Simulation summary

| compound | space group | system | method | remark | result |
|---|---|---|---|---|---|
| monoclinic HfO2 | P21/c | vanadium (V, which isn't a vacancy) on Hf's site, charge 0, spin 1/2, about C1 symmetry | DD-PBE0 on HSE06 geometries | - | combined contribution of all hafnium atoms to the net spin magnetisation 0.01 electrons; combined contribution of all oxygen atoms to the net spin magnetisation -0.03 electrons; combined contribution of all vanadium atoms to the net spin magnetisation 1.02 electrons |
| ordered Hf0.5Zr0.5O2 | Pc | point defect S_O, polar orthorhombic phase, Hf and Zr in alternate (001) planes, charge +1, spin 1/2, on the O site with 2 Hf and 1 Zr at a mean 2.11 Å, about C1 symmetry | PBEsol on HSE06 geometries | this charge is never the stable one | combined contribution of all hafnium atoms to the net spin magnetisation 0.01 electrons; combined contribution of all oxygen atoms to the net spin magnetisation 0.45 electrons; combined contribution of all sulfur atoms to the net spin magnetisation 0.55 electrons; combined contribution of all zirconium atoms to the net spin magnetisation 0.00 electrons |
| hafnon (hafnium silicate) | - | P_Si–V_Hf pair, charge 0, spin 1/2, about C1 symmetry | PBEsol on HSE06 geometries | this charge is never the stable one | combined contribution of all hafnium atoms to the net spin magnetisation -0.01 electrons; combined contribution of all oxygen atoms to the net spin magnetisation 1.02 electrons; combined contribution of all phosphorus atoms to the net spin magnetisation 0.00 electrons; combined contribution of all silicon atoms to the net spin magnetisation -0.01 electrons |
| hexagonal lanthana | - | Hf_La–V_La pair, charge -1, spin 1/2, about C1 symmetry | PBEsol on HSE06 geometries | this charge is never the stable one; not fully relaxed | combined contribution of all hafnium atoms to the net spin magnetisation 0.00 electrons; combined contribution of all lanthanum atoms to the net spin magnetisation 0.00 electrons; combined contribution of all oxygen atoms to the net spin magnetisation 1.00 electrons |